Computed values

[r2SCAN meta-GGA] BaZn(CO3)F2 (P6_3/m), for T = 300 K: lattice thermal conductivity = 1.9 W/(m K), isotopically pure lattice thermal conductivity = 1.9 W/(m K), lattice thermal conductivity in 100 nm grains = 1.6 W/(m K), lattice thermal diffusivity = 0.77 mm²/s, isochoric heat capacity = 2.44 MJ/(m³ K), heat capacity weighted anharmonic linewidth percent of frequency = 4.2
[r2SCAN+rVV10] Au3F8 (P2_1/c), for T = 300 K: lattice thermal conductivity = 1.5 W/(m K), isotopically pure lattice thermal conductivity = 1.5 W/(m K), lattice thermal conductivity in 100 nm grains = 1.3 W/(m K), lattice thermal diffusivity = 0.61 mm²/s, isochoric heat capacity = 2.50 MJ/(m³ K), heat capacity weighted anharmonic linewidth percent of frequency = 3.4
[r2SCAN+rVV10] ZrGeSe3S (Cmc2_1), for T = 600 K: lattice thermal conductivity = 3.5 W/(m K), isotopically pure lattice thermal conductivity = 3.5 W/(m K), lattice thermal conductivity in 100 nm grains = 2.5 W/(m K), lattice thermal diffusivity = 2.1 mm²/s, isochoric heat capacity = 1.69 MJ/(m³ K), heat capacity weighted anharmonic linewidth percent of frequency = 2.1
[r2SCAN meta-GGA] CaAlB3O7 (Cmme), at 600 K: lattice thermal conductivity = 5.6 W/(m K), isotopically pure lattice thermal conductivity = 5.6 W/(m K), lattice thermal conductivity in 100 nm grains = 4.8 W/(m K), lattice thermal diffusivity = 1.4 mm²/s, isochoric heat capacity = 4.01 MJ/(m³ K), heat capacity weighted anharmonic linewidth percent of frequency = 3.2
[r2SCAN meta-GGA] BaPdWO6 (P312), at 600 K: lattice thermal conductivity (a) = 2.3 W/(m K), lattice thermal conductivity (b) = 2.3 W/(m K), lattice thermal conductivity (c) = 1.4 W/(m K)
[r2SCAN meta-GGA] MnInCr4Se8 (F-43m), for T = 600 K (remark: metallic, and in good metals electrons carry most of the heat; the lattice part leaves out scattering by electrons, so may be too high): lattice thermal conductivity = 3.2 W/(m K), isotopically pure lattice thermal conductivity = 3.2 W/(m K), lattice thermal conductivity in 100 nm grains = 2.2 W/(m K), lattice thermal diffusivity = 1.8 mm²/s, isochoric heat capacity = 1.81 MJ/(m³ K), heat capacity weighted anharmonic linewidth percent of frequency = 1.9
[r2SCAN meta-GGA] MgAlO(PO4) (P21/c), at 600 K: lattice thermal conductivity = 4.7 W/(m K), isotopically pure lattice thermal conductivity = 4.8 W/(m K), lattice thermal conductivity in 100 nm grains = 3.6 W/(m K), lattice thermal diffusivity = 1.7 mm²/s, isochoric heat capacity = 2.86 MJ/(m³ K), heat capacity weighted anharmonic linewidth percent of frequency = 2.8
[r2SCAN meta-GGA] CoSnS (P2_1/c), for T = 600 K: lattice thermal conductivity = 5.8 W/(m K), isotopically pure lattice thermal conductivity = 5.8 W/(m K), lattice thermal conductivity in 100 nm grains = 3.3 W/(m K), lattice thermal diffusivity = 2.4 mm²/s, isochoric heat capacity = 2.44 MJ/(m³ K), heat capacity weighted anharmonic linewidth percent of frequency = 1.8